DFT results

## ordered K2AgSb0.5As0.5 (Amm2)
PBEsol results
electron effective mass m*: 0.27 m₀